Computed values

Crystal  Space group  Case  Functional  Remark  Result  experiment
Cr4GeTe8  #216  (100) face, terminated by 2 Te over Cr2Te2  r2SCAN+rVV10  -  outer atoms move out from slab middle (Te) 0.04 Å  -
B1 LaS  -  (100) face, terminated by LaS over LaS  r2SCAN+rVV10  -  work function 2.13 eV  LaS (phase not stated): work function 3.73 eV (1500 K, thermionic emission)
Cu2P7  #12  Se replacing P, site 8j at 0.12 0.34 0.17  r2SCAN with HSE06 band edges  -  transition level above valence band (+1/0) 0.47 eV; transition level below conduction band (+1/0) 0.81 eV; transition level above valence band (0/-1) 0.98 eV; transition level below conduction band (0/-1) 0.31 eV  -
ordered CuGa0.5Al0.5O2  #164  Mg replacing Cu, in the growth that favours it most  r2SCAN with HSE06 band edges  -  formation energy with Fermi level at valence band top (charge +1) 1.47 eV; formation energy with Fermi level at valence band top (charge 0) 3.92 eV; formation energy with Fermi level at valence band top (charge -1) 7.47 eV  -
Pr4Na5Si4O16F  #82  missing Na atom, site 2a at 0 0 0  r2SCAN with HSE06 band edges  further charges may be stable; 4f levels left out  transition level above valence band (0/-1) 1.29 eV; transition level below conduction band (0/-1) 4.95 eV  -
rutile GeO2  P42/mnm  Al on Ge's site next to Sb on Ge's site  r2SCAN  -  lowest energy found relative to the nearest pair (charge 0, 4.41 Å apart) 0.22 eV  -
K2NiF4-type TiSr2O4  -  La replacing Sr, in the growth that favours it most  r2SCAN with HSE06 band edges  Its formation energy is below zero at every Fermi level, so either the crystal takes up this defect in bulk, or a competing phase that would limit it isn't listed  formation energy with Fermi level in mid gap -2.27 eV  -
Al3PdNi2Zr3  #189  (11-21) face, terminated by PdAl over Zr and, on the other side, terminated by 2 Ni over 2 Zr  r2SCAN  -  mean surface energy 1.85 J/m²; mean tensile surface stress averaged over directions 1.6 N/m  -
anatase TiO2  I41/amd  Al on Ti's site next to F on O's site  HSE06  -  binding energy (positive if they attract) (Al_Ti(0) + F_O(+1) → Al_Ti–F_O(+1)) 0.13 eV; binding energy (positive if they attract) (Al_Ti(-1) + F_O(+1) → Al_Ti–F_O(0)) 0.24 eV  -
ZrDy2S5  #62  (001) face, terminated by S over 3 S, from the bulk band edges  HSE06  4f levels left out  electron affinity 4.61 eV  -
Te2Se  #186  H interstitial defect, in the growth that favours it most  r2SCAN+rVV10 with HSE06 band edges  further charges may be stable  formation energy with Fermi level at valence band top (charge +1) 0.65 eV; formation energy with Fermi level at valence band top (charge -1) 2.21 eV  -
Ca2TaN3  Cmc21  (110) surface, ending in N over CaTaN, from the bulk band edges  HSE06  -  electron affinity 0.47 eV  -
AgInxRh1−xO2 (x = 0.233)  #166  configurationally random alloy  HSE06  -  calculated band gap 2.45 eV  -
Ca3SeS2  #164  interstitial Se  r2SCAN with HSE06 band edges  -  transition level above valence band (+2/+1) 0.29 eV; transition level below conduction band (+2/+1) 2.82 eV; transition level above valence band (+1/0) 0.52 eV; transition level below conduction band (+1/0) 2.59 eV  -
GaN  -  Cl interstitial migration, singly positive  HSE06  -  migration barrier (in all three dimensions) 1.16 eV  -
AgBO2  Cc  N on O's site, site 4a at 0.08 0.04 0.29  r2SCAN with HSE06 band edges  further charges may be stable  unpaired electrons (charge 0) 1; unpaired electrons (charge -1) 0.00  -